r2SCAN meta-GGA gives Sr3Ir2Ga3 in Cmcm an average net Bader charge per Sr atom of 1.31 e, an average net Bader charge per Ir atom of -1.66 e and an average net Bader charge per Ga atom of -0.21 e.
r2SCAN+rVV10 predicts that monoclinic C12H19N3O3 in P2_1, no. 4 has an average net Bader charge per C atom of 0.31 e, an average net Bader charge per H atom of 0.20 e, an average net Bader charge per O atom of -1.28 e and an average net Bader charge per N atom of -1.23 e.
r2SCAN meta-GGA predicts that rhombohedral Ga3O3N in R-3m, no. 166 has an average net Bader charge per Ga atom of 1.89 e, an average net Bader charge per O atom of -1.35 e and an average net Bader charge per N atom of -1.62 e.
r2SCAN+U+rVV10 gives Cs6Co3Br14 in P1 an average net Bader charge per Cs atom of 0.85 e, an average net Bader charge per Co atom of 1.09 e and an average net Bader charge per Br atom of -0.60 e.